crystal & space group & functional & remark & energy of mixing ΔE$_{mix}$ (reference states: SnS$_2$ and SnSe$_2$, both in space group R-3m) [meV atom⁻¹] \\
\hline
Sn3Se2S4 & Cm & HSE06+D3(BJ) & doubtful: it includes the strain energy of another functional's geometry & 8.572 \\
monoclinic Sn$_3$Se$_4$S$_2$ & Cm, No. 8 & HSE06+D3(BJ) & doubtful: it includes the strain energy of another functional's geometry & 8.329 \\